PBEsol on HSE06 geometries gives the Ir interstitial in alpha-aluminium oxide in R-3c (charge -2, spin 1/2, about C1 symmetry, nucleus: Ir with 4 Al at 2.21 to 2.53 Å and 4 O at 2.28 to 2.51 Å, part of the defect and with the most spin) (remark: transition-metal guests' couplings missed their lab check; a lower, rearranged state exists; the orbital term is left out, and may be large; the isotropic part lacks core polarization) an axial ¹⁹³Ir hyperfine coupling b (A∥ = a + 2b) of 12.8 MHz.